{"formula": "Ni4Fe", "sg": "#87", "xc": "HISS", "remark": "doubtful: it relaxed to a cell whose proportions differ from the given one's by over 8%", "DOS within ~0.2 eV of E_F [states/eV per atom]": 0.255, "spin polarisation near the Fermi level [%]": -18.39, "maximum local spin moment [Bohr magnetons]": 3.457}
{"formula": "Al2CuTa3", "sg": "#10", "xc": "PET-OMat-S (machine-learned potential)", "mean atomic volume [Å3/atom]": 16.2}
{"formula": "Hf2ZrPb3", "sg": "Cmmm", "xc": "HSE", "enthalpy of formation [eV/atom]": -0.10}
{"formula": "MgCu4Zn2Ga", "sg": "P4/mmm", "xc": "r²SCAN", "density ρ [g/cc]": 7.564, "⟨d_NN⟩ [angstrom]": 2.553, "lattice constant a [angstrom]": 4.155, "cell parameter along the c axis [angstrom]": 6.090, "mean Cu-site bond distance (CN = 12) [angstrom]": 2.693}
{"formula": "ordered Al2Se0.5S2.5", "sg": "#8", "xc": "r²SCAN+D4", "remark": "doubtful: it includes the strain energy of another functional's geometry", "energy of mixing ΔE_mix (reference states: Al2Se3 and Al2S3, both in space group P3m1) [meV/atom]": 1.166}
{"formula": "ZrNiCuAl", "sg": "P-3m1", "xc": "PET-OMat-S (machine-learned potential)", "elastic modulus C44 [GPa]": 58.56, "ν_H": 0.298, "longitudinal wave velocity of the polycrystalline aggregate [km s⁻¹]": 5.700, "S-wave velocity of the polycrystalline material [km s⁻¹]": 3.057, "Debye characteristic temperature from elastic data [K]": 411.5}
{"formula": "Al4SrS7", "sg": "#15", "case": "-1% uniaxial strain along [010]", "xc": "DD-RSH-CAM", "calculated band gap E_g [eV]": 4.78}
{"formula": "NiIrLaCa", "sg": "#38", "xc": "PET-OMat-S (machine-learned potential)", "remark": "without LO-TO splitting", "maximum zone-center phonon frequency (no LO-TO splitting) [1/cm]": 192}
{"formula": "TlAgGeH6", "sg": "#149", "xc": "HSE", "enthalpy of formation [eV/atom]": 0.43}
{"formula": "rock-salt ScS", "sg": "Fm-3m", "case": "+2.4% uniaxial strain along [110]", "xc": "LDA", "DOS within ~0.2 eV of E_F [states/eV per atom]": 0.482, "mean carrier speed at the Fermi energy [10⁵ m/s]": 7.665, "E_strain [meV/atom]": 3.984, "tension-positive uniaxial stress [GPa]": 3.127}
{"formula": "Zn6CdS7", "sg": "#160", "case": "+1.8% shear strain between [11-20] and [0001]", "xc": "Stillinger-Weber (force field)", "lowest optical phonon frequency at Γ (imaginary shown as negative) [1/cm]": 31.82}
{"formula": "Na2AsPS4", "sg": "#1", "case": "-1% uniaxial strain along [001]", "xc": "GGA-PBEsol", "remark": "without LO-TO splitting", "maximum zone-center phonon frequency (no LO-TO splitting) [1/cm]": 502}